Calculated properties

formula & space group & system & functional & remark & result \\
\hline
bulk NiF2 & P42/mnm & etch reaction NiF2(s) + HCOOH(g) → NiF(HCOO)(g) + HF(g) & HSE06-D3(BJ)//r2SCAN+rVV10 & only r2SCAN+rVV10 has a lab check's verdict & overall reaction energy per removed atom 2.94 eV \\
GaSb & F-43m & Cd on Ga's site at the Sb core of the 30° Shockley partial, Burgers vector 1/6⟨112⟩, line along ⟨110⟩, glide plane (111), core structure: glide set, with its core atoms paired along the line, one defect per 17.3 Å of line & HSE06 on r2SCAN geometries & the same calculation in r2SCAN missed its lab check in Si; includes the potential of a charged line, which depends on the cell; an electronic state is unsure & dislocation binding energy for a Fermi level 0.1 eV above the valence band maximum, positive if attractive 0.44 eV; dislocation binding energy for a Fermi level 0.65 eV above the valence band maximum, positive if attractive 0.44 eV \\
silylation Pt(acac)2 + SiH2Cl2 → Pt(SiHCl2)(acac) + acacH in the gas phase & - & Hacac: acetylacetone (enol), acac: acetylacetonate & r2SCAN-D4//ωB97X-D3(BJ) & not checked against measurements & enthalpy of the singlet transition state for step 2 of 2 relative to the separated reactants at 298 K 21.5 kJ/mol \\
monoclinic hafnium(IV) oxide & P2_1/c, no. 14 & Lu_Hf-Nb_Hf complex, energetically preferred configuration in each charge state & DFT-HSE06 & its two charges lie on unlike sites or axes; not checked against measurements & (−1/0) charge transition level above the VBM 4.01 eV; pressure coefficient of the (0/-1) transition level relative to the valence band maximum 14 meV/GPa; rate of change with pressure of EC − ET for the (0/-1) level -14 meV/GPa \\
AlN(10-10) surface with every topmost Al capped by one NH2 and every topmost N by one H & - & C atom (in CH6AlN2; bonded to 3 H and Al) of the adsorbed product of the step N-AlMe2* + N2H4 → N-AlMe(NHNH2)* + CH4 (earlier: AlMe3 monomer binds at N-H and loses Me as CH4), adsorption density 1.08 nm⁻² & r2SCAN ΔSCF on r2SCAN+rVV10 geometries & its lab check passed, but had no case like this; the product may have lower forms & C 1s binding energy (referenced to the vacuum level of the adsorbate-free surface, calibrated to one measured line) 287.83 eV \\
gas-phase ligand exchange Ir(Me-amd)(CO)2 + Si2H6 → IrH(CO)2 + CH3NC(CH3)N(CH3)SiH2SiH3 & - & Me-amd: N,N'-dimethylacetamidinate & ωB97X-D3(BJ) & - & relative entropy ΔS of the singlet TS in step 1 of 2 at 298 K and 1 bar (separated reactants as zero) -178.2 J/(mol K); ZPE correction to the TS enthalpy relative to the isolated reactants (singlet surface, step 1 of 2) 4.0 kJ/mol \\
beta-Ga2O3 & C2/m & Ca on Ga's site next to Si on Ga's site, charge +1, spin 1/2, on the Ga site with 4 O at a mean 1.84 Å and the Ga site with 6 O at a mean 2.00 Å, about C1 symmetry, nucleus: Ga with 6 O at 1.93 to 2.06 Å, 2.06 Å from the atom with the most spin & DD-PBE0 on HSE06 geometries & the isotropic part lacks core polarization & A_iso(⁶⁹Ga) -45.6 MHz; ⁶⁹Ga anisotropic hyperfine parameter b (A∥ = a + 2b) -0.63 MHz \\
single K adatom on freestanding 1H-MoS2 monolayer with a vertical O_S + O_S substitutional pair & - & - & HSE06+rVV10 on r2SCAN+rVV10 geometries & not checked against measurements & through-sheet diffusion barrier from where the atom lands 8.83 eV \\
polar o-HfO2 with 6.25% of the cations replaced by Gd and 1.56% of the O sites left vacant as compensation & - & lattice-matched to the polar phase's (111) plane under -3% biaxial strain, own minimum-energy orientation, cation disorder from a single Hf30Gd2O63 SQS & DFT-r2SCAN & not checked against measurements & energy relative to the polar orthorhombic Pca2_1 film -4.8 meV per formula unit \\
amorphous InGaO_x (In/Ga = 1/5) & - & Ga atom (with a share of the trapped electrons; neighbours O at 1.91, 1.92, 1.99 and 2.01 Å; nearest metal Ga at 2.80 Å; 1.83 Å from the defect) at an O vacancy holding one H (charge -1; as H on metal; the missing O was bonded to 4 Ga; nearest metals Ga at 1.4 Å, Ga at 1.8 Å, Ga at 2.3 Å, Ga at 2.5 Å and Ga at 3.3 Å) & DFT-r2SCAN & a learned potential made the glass; it may ionize in a larger cell; metals trap two of the electrons, and in HSE06 such forms are almost never as stable as charge +1 & increase in s-electron count within the atomic sphere relative to the same atom without the defect 0.05 \\
H_i near the a-La2O3/a-SiO2 interface & - & depth of 5.3 Å in amorphous La2O3 from interface 2, 1 O neighbor(s) in charge state +1, 3 La neighbor(s) in charge state -1 & DFT-HSE06 & one site in one model; not converged with the cell's size; this method missed its lab check; includes rebonding & ΔQ (+1/-1) 22.5 amu^½ Å \\
P42/nmc HfO2 with S replacing 1.56% of the anions & - & σ = 0, Hf32O63S supercell & DFT-r2SCAN & not checked against measurements; the tetragonal cell is distorted, and is tetragonal only on average & short lattice constant of the pseudocubic cell 5.127 Å; median of the three pseudocubic lattice parameters 5.132 Å; longest pseudocubic lattice parameter 5.323 Å \\
cubic diindium trioxide & - & Al_In-Zn_In complex, charge 0, spin 1/2, on the In site with 6 O at a mean 2.18 Å and the In site with 6 O at a mean 2.19 Å, about C1 symmetry, nucleus: In with 6 O at 2.13 to 2.27 Å, 4.89 Å from the atom with the most spin & DFT-HSE06 & a lower, rearranged state exists; the isotropic part lacks core polarization & ¹¹⁵In isotropic hyperfine constant -23.1 MHz; axial hyperfine parameter b for indium-115 (with A∥ = a + 2b) 0.89 MHz \\
H-terminated Si(100)-(2×1) with one H per dimer atom & - & reaction Si-H* + AlMeCl2 → Si-AlCl2* + CH4 (ligand exchange on a hydrogen-ended surface), 1.18 nm² supercell & HSE06-D3(BJ)//r2SCAN+rVV10 with a ωB97M-V cluster correction & not checked against measurements & intrinsic activation energy (adsorbed state to transition state) 1.66 eV; ETS relative to the separated reactants 0.93 eV; activation barrier for the reverse reaction, starting from the adsorbed products 1.73 eV; overall Ea (max. rise from any state to a later state, incl. desorption) 1.66 eV \\
the aqueous equilibrium [Pd(CH3N5)(OH)(H2O)2]⁺ ⇌ [Pd(CH2N5)(OH)(H2O)2] + H⁺ & - & ligand, in any protonation state: 5-aminotetrazolate & ωB97M-V/SMD//B3LYP-D4 with no outer waters and a literature proton hydration energy & this method missed its lab check; the method's mean absolute error on like measurements is 4.1 log units & dissociation constant (pKa, 25 °C) 1.9; standard Gibbs free energy of reaction at 25 °C 10.8 kJ/mol \\
MgZn7Se8 & F-43m & Cu on Mg's site, an ordered alloy, in the growth that favours it most, with chemical potentials relative to the elements of -0.15 eV for Cu and -2.69 eV for Mg & r2SCAN with HSE06 band edges & not checked against measurements & formation energy in the -1 charge state with the Fermi level at the valence band maximum 1.43 eV \\
isolated TiO2(101) slab of 6 cation layers cleaved from bulk anatase (I41/amd) & - & 2×1, bare, 1 Hf for Ti per cell (39 Å²), dopants in the middle layers of the film & r2SCAN+rVV10 & not checked against measurements & solution energy (taking up monoclinic HfO2 and giving off rutile TiO2) 0.538 eV per Hf; magnitude of the dopant-induced change in the vacuum potential step across the slab 0.08 eV \\
hydroxylated monoclinic ZrO2(-111), with 4.5 bridging OH per nm² & - & reaction O-H* + Ta(NMe2)5 → O-Ta(NMe2)4* + HNMe2 (first ligand exchange), 1.33 nm² cell & rev-vdW-DF2//r2SCAN+rVV10 & r2SCAN+rVV10 missed its lab check on barriers; the path ends above the lowest product, and the step's own rise may be far lower & overall Ea (max. rise from any state to a later state, incl. desorption) 0.76 eV \\
3C-carborundum & - & point defect Pt_i, net charge +2 e & PBEsol (partly with r2SCAN force constants) + T-matrix & not checked against measurements; the defect's scattering is probably a little low; a charged defect's resonance can depend on the cell's size; from a small supercell, whose images affect the defect strongly & frequency of the lowest phonon-scattering resonance, sharp or broad, determined from scattering phase shifts 2.6 THz \\
NbSi2 (niobium disilicide) & P6_222, no. 180 & point defect Cd_Si & PBEsol on r2SCAN geometries & not checked against measurements & solution energy of Cd relative to bulk Cd and bulk Si 2.26 eV \\
reaction MoCp2Cl2* → Mo(cyclo[CCHCHCHCH])CpCl2* + H* on Mo(110) precovered with 3.4 C2H5 per nm² & - & surface cell area 1.75 nm² & harmonic transition-state theory on r2SCAN+rVV10//rev-vdW-DF2 & the same calculation in rev-vdW-DF2 missed its lab check on clean surfaces' barriers; an adsorbed state may be short-lived; it may split as it lands; may be too fast, as any rise to the separated fragments isn't counted; further bonds break past the saddle & lg(k_fwd/s⁻¹) at 200 °C 11.6; lg(k_fwd/s⁻¹) at 300 °C 11.8; lg(k_fwd/s⁻¹) at 400 °C 11.9 \\
low-density a-InGaZnO4 (ρ = 5.53 g/cm³) & - & In atom (neighbours O at 2.09, 2.12, 2.13, 2.16 and 2.26 Å; H at 2.34 Å; nearest metal Ga at 3.02 Å; 2.34 Å from the defect) at an O vacancy holding one H (charge 0; as H on metal; the missing O was bonded to 2 In, 1 Ga and 1 Zn; nearest metals Ga at 1.8 Å, In at 2.0 Å, In at 2.5 Å, Zn at 2.6 Å and In at 3.2 Å) & LAK on r2SCAN geometries & not checked against measurements; a learned potential made the glass; the isotropic part lacks core polarization; this form is never the stable one in HSE06 & isotropic part of the ¹¹⁵In hyperfine tensor 58.0 MHz; A_min(¹¹⁵In) (hyperfine principal value of smallest magnitude) 53.3 MHz; ¹¹⁵In A-tensor principal value (middle by absolute value) 53.6 MHz; ¹¹⁵In hyperfine coupling tensor principal component (largest in magnitude) 67.1 MHz \\
the reaction Ni(tmeda)Cl2* → NiCl2* + tmeda* on Al/Ni-terminated NiAl(110) precovered with 7.3 CH3 per nm² & - & 1.64 nm² cell, tmeda: tetramethylethylenediamine & harmonic transition-state theory on RPBE//rev-vdW-DF2 & any barrier to entering the layer is left out; DFT didn't follow the whole path; may be too fast, as any rise to the separated fragments isn't counted; may be bound too weakly, as this method favours another spin & base-10 logarithm of the reaction probability per incident gas molecule at 300 °C, if not blocked by the layer -20.3 \\
Al7BN8 & Cm, no. 8 & point defect Pt_B, chemically ordered alloy & DFT-HSE06 & - & shortest Pt–N separation, defect charge +2 1.97 Å; Pt dopant offset from the lattice site at q = +2 0.32 Å; shortest Pt–N separation, defect charge +1 2.04 Å; Pt dopant offset from the lattice site at q = +1 0.28 Å; shortest Pt–N separation, defect charge 0 2.08 Å; Pt dopant offset from the lattice site at q = 0 0.36 Å \\
clean Pt(111) & - & ordered monolayer of the phosphonic acid C12H27O3P (R-PO(OH)2 → RPO3H* + ½ H2, R = dodecyl), surface density 5 molecules per nm², 1 in each cell & r2SCAN+rVV10 on rev-vdW-DF2 geometries & this kind of calculation missed its lab check; such changes were mostly too negative; includes a rearrangement of the surface & coating-induced work function change -2.30 eV \\
clean W(110) & - & C atom (bonded to H, 2 C and Pt, and to W of the surface) of intact adsorbed Pt(MeCp)Me3, adsorption density 0.88 nm⁻² & RPBE ΔSCF on r2SCAN+rVV10 geometries & not checked against measurements; partly dissociated, with a bond stretched by over 18%; at best metastable, as a reacted form is lower & core-level C 1s binding-energy shift (relative to C bonded to H, 2 C and Pt in gaseous Pt(MeCp)Me3, 1.41, 1.43 and 2.33 Å from its heavy neighbours, after adding the adsorbate-free surface's work function) -1.25 eV \\
beta-trisilicon tetranitride & - & point defect Rh_i, charge 0, spin 1/2, about C1 symmetry, nucleus: Rh with 4 N at 2.38 to 2.58 Å and 2 Si at 2.52 to 2.72 Å, part of the defect and with the most spin & PBEsol on HSE06 geometries & transition-metal guests' couplings missed their lab check; the orbital term is left out, and may be large & ¹⁰³Rh isotropic hyperfine parameter a 51.7 MHz; anisotropic ¹⁰³Rh hyperfine constant b (A∥ = a + 2b) -21.0 MHz \\
P in-diffusion at Si-terminated C54 TiSi2(111) & - & cell axes ordered a < b < c, 1.5 P/nm², surface → subsurface (0–2.15 Å), most stable sites & r2SCAN+rVV10 on rescaled rev-vdW-DF2 geometries & not checked against measurements; the clean surface is partly reconstructed; the saddle leads to a state with a displaced host atom & zero-point-exclusive overall barrier height 3.00 eV \\
solid Li2Pb2(OtBu)6 & - & molecular crystal, space group P21/c, Z = 2 in the primitive cell & r2SCAN+rVV10//rev-vdW-DF2 & the same calculation in rev-vdW-DF2 missed its lab check on differences between like compounds & static energy of sublimation ΔE_sub, phonons and molecular vibrations excluded 148.0 kJ/mol; approximate solid-to-gas enthalpy change at 298 K (static energy change − 2RT) 143.0 kJ/mol \\
gaseous SbH(NEt2) & - & name: (diethylamido)hydridoantimony & ωB97M-V//ωB97X-D3(BJ) & not checked against measurements & adiabatic IE 6.62 eV \\
the second intermediate in the aqueous cleavage of the Si-O bond of Si(OH)3-OH by H3PO4 & - & 6 further explicit waters, etchant at 1 mol/L, associative path; at this point: adduct & B3LYP-D4/C-PCM & - & Si–O distance to the leaving group 1.908 Å \\
cubic indium monophosphide & F-43m, no. 216 & P_In-Si_In complex, charge +1, atom: Si with 4 P at 2.20 to 2.31 Å, part of the defect & HSE06 ΔSCF on r2SCAN geometries & such values missed their lab check; one k-point can split like atoms by about 0.3 eV; the frozen core may make Si's shifts 10 to 20% too large & Si 2p BE shift referenced to the silicon-on-indium defect with charge +1 -0.53 eV \\